Within r2SCAN+rVV10, C44H26 in P-1 is found to have a m*_h (12° off [111]) of 0.67 m_0, a m*_h (15° off [01−1]) of 1.4 m_0 and a m_h* (10° from a) of 4.0 m_0.
MoNF3 in P-1 was studied in r2SCAN+rVV10, where its m*_h (3° off [1−1−1]) equals 2.5 m_0 and its m*_h (10° off [11−1]) equals 3.9 m_0.
Mg3SeO6 in R-3 was studied in r2SCAN, where its effective mass of holes in the a–b plane equals 6.1 m_0 and its hole eff. mass (c direction) equals 6.9 m_0.
Within r2SCAN+U, MgCo4O8 in R3m is found to have an effective mass of holes in the a–b plane of 14 m_0 and a hole eff. mass (c direction) of 29 m_0.